| crystal | space group | case | method | remark | shortest Mn–Se separation, defect charge +2 [Å] |
|---|---|---|---|---|---|
| wurtzite CdSe | P63mc | interstitial Mn | HSE06 | this charge state isn't settled | 2.60 |